wurtzite AlAs [P63mc]
functional: LDA (VWN)
calculated Eg: 1.56 eV
experiment: AlAs (F-43m): band gap = 2.16 eV (298 K)

TaSbO5 [Pm]
functional: PET-OMAD-S (machine-learned potential)
lowest ω_opt(Γ) (< 0 if imaginary): 61.46 cm⁻¹

marcasite-type RuAs2, -0.75% axial strain in the [010] direction
functional: SevenNet-l3i5 (machine-learned potential)
remark: without LO-TO splitting
maximum zone-center phonon frequency (no LO-TO splitting): 293 cm⁻¹

Mn2PI [P-6m2]
functional: r²SCAN
remark: not the ground state
calculated Eg: 0.00 eV

LuKS2 [R-3m]
functional: r²SCAN
orientationally averaged effective hole mass (harmonic average): 0.532 m_0

NbTaZrPtS8 [P2/m]
functional: GGA-PBEsol
remark: doubtful: it includes the strain energy of another functional's geometry
E_form: -0.97 eV/atom

Al3Ga4PAs6 [R3m], P = 6 GPa
functional: GFN1-xTB (tight binding)
mean atomic volume: 21.1 Å³ per atom

Nb5C2N3 [R-3m]
functional: SevenNet-l3i5 (machine-learned potential)
c44: 130.6 GPa
polycrystalline Poisson's ratio ν (Hill average): 0.324
vL (polycrystal): 7.291 km/s
transverse acoustic velocity vT in polycrystalline form: 3.722 km/s
θD from the mean sound velocity: 554.5 K

HfSiN2O [P21], in the GeSiN2O lattice
functional: r²SCAN
calculated minimum direct band gap: 3.797 eV

Mo2W3Si10 [Fmmm], under +2.4% shear between [100] and [001]
functional: r²SCAN
DOS within ~0.4 eV of EF: 0.101 states/eV per atom
strain energy per atom: 3.799 meV atom⁻¹
shear stress τ: 3.823 GPa

GaSr2SbO6 [P4/mmm], in the Ba2GaSbO6 lattice
functional: MACE-MPA-0 (machine-learned potential)
c44: 63.97 GPa
polycrystalline Poisson's ratio ν (Hill average): 0.215
vL (polycrystal): 5.694 km/s
transverse acoustic velocity vT in polycrystalline form: 3.429 km/s
θD from the mean sound velocity: 469.7 K

GeSi3 [P3m1], at 4 GPa
functional: GGA-PBEsol
remark: doubtful: the gap is so narrow that the bands may be crossed or inverted
calculated minimum direct band gap: 0.749 eV

NiAgSbCl [R3m]
functional: r2SCAN+rVV10
DOS within ~0.2 eV of EF: 0.552 states/eV per atom
mean Fermi speed: 3.345 10⁵ m/s

AlMn2B [Pmn21]
functional: GGA-PBEsol
DOS within ~0.2 eV of EF: 0.785 states/eV per atom
degree of spin polarisation around EF: -6.01 %
maximum spin magnetic moment on a single atom: 2.030 μB

Cu3Co7 [Amm2], -1% axial strain in the [010] direction
functional: GGA-PBEsol
DOS within ~0.2 eV of EF: 0.797 states/eV per atom
degree of spin polarisation around EF: -57.32 %
maximum spin magnetic moment on a single atom: 1.645 μB
strain energy per atom: 1.014 meV atom⁻¹
tension-positive uniaxial stress: -3.110 GPa

HfSiC2 [R3m], +0.5% uniaxial strain along [1-100]
functional: r²SCAN
remark: doubtful
electron effective mass m*: 0.65 m_0